Calculations on O migration at Pt(111) (toward the bulk) (4.2 O/nm² (2/cell), weakest-bound adatom, surface → subsurface (≤ 2.15 Å deep), most stable site of each, rest on the surface) with RPBE on rescaled rev-vdW-DF2 geometries (remark: not checked against measurements) yield an overall activation energy (no ZPE) of 1.44 eV. With HSE06-D3(BJ)//r2SCAN+rVV10 with a ωB97M-V cluster correction, we obtain for the reaction N-H* + Zr(OMe)4 → N-Zr(OMe)3* + MeOH (first ligand exchange) on β-Si₃N₄(0001) (NH₂: 6.0/nm², NH: 6.0/nm²) (A_cell = 1.50 nm²) (remark: r2SCAN+rVV10 missed its lab check on barriers; the path ends above the lowest product, and the step's own rise may be far lower) an overall barrier Eb (biggest climb from any state to a downstream state, up to and including desorption) of 1.35 eV.